Cu2Se (Pn-3m) was studied in CHGNet 0.3.0 (machine-learned potential), where its shear modulus (Hill average) equals 7.83 GPa, its Young's modulus (Hill average) equals 22.77 GPa, its elastic constant C11 equals 91.47 GPa, its elastic constant C12 equals 78.79 GPa, its elastic constant C44 equals 9.02 GPa and its Poisson's ratio (Hill average) equals 0.454. MgCdSTe (R3m) was studied in PET-MAD-S 1.6 (machine-learned potential), where its shear modulus (Hill average) equals 16.69 GPa, its Young's modulus (Hill average) equals 44.62 GPa, its elastic constant C11 equals 70.20 GPa, its elastic constant C12 equals 32.83 GPa, its elastic constant C13 equals 30.37 GPa and its elastic constant C33 equals 81.94 GPa. CsPdO6Br (P312) was studied in SevenNet-l3i5 (machine-learned potential), where its shear modulus (Hill average) equals 16.94 GPa, its Young's modulus (Hill average) equals 45.11 GPa, its elastic constant C11 equals 115.8 GPa, its elastic constant C12 equals 62.98 GPa, its elastic constant C13 equals 16.31 GPa and its elastic constant C33 equals 45.49 GPa. ZnRh7 (Fm-3m) was studied in DFT-PBEsol, where its shear modulus (Hill average) equals 139.8 GPa, its Young's modulus (Hill average) equals 357.7 GPa, its elastic constant C11 equals 397.8 GPa, its elastic constant C12 equals 206.4 GPa, its elastic constant C44 equals 180.2 GPa and its Poisson's ratio (Hill average) equals 0.279. Within MACE-MPA-0 (machine-learned potential), SrRuS3 (Pnma) is found to have a shear modulus (Hill average) of 20.39 GPa, a Young's modulus (Hill average) of 56.08 GPa, a Poisson's ratio (Hill average) of 0.375, a longitudinal speed of sound in a polycrystal of 4.669 km/s, a transverse speed of sound in a polycrystal of 2.086 km/s and an elastic Debye temperature of 257.3 K. Mo12IrRh3 (Fm-3) was studied in SevenNet-0 (machine-learned potential), where its shear modulus (Hill average) equals 71.48 GPa, its Young's modulus (Hill average) equals 197.3 GPa, its elastic constant C11 equals 447.6 GPa, its elastic constant C12 equals 188.7 GPa, its elastic constant C44 equals 46.94 GPa and its Poisson's ratio (Hill average) equals 0.380. Within MACE-MPA-0 (machine-learned potential), Ca4P2BrCl (I-4) is found to have a shear modulus (Hill average) of 8.56 GPa, a Young's modulus (Hill average) of 22.89 GPa, an elastic constant C11 of 29.75 GPa, an elastic constant C12 of 19.39 GPa, an elastic constant C13 of 18.99 GPa and an elastic constant C33 of 37.13 GPa. Mg2AgGaSeS3 (Cm) was studied in DFT-PBEsol, where its shear modulus (Hill average) equals 18.60 GPa, its Young's modulus (Hill average) equals 50.67 GPa, its Poisson's ratio (Hill average) equals 0.362, its longitudinal speed of sound in a polycrystal equals 4.819 km/s and its transverse speed of sound in a polycrystal equals 2.243 km/s.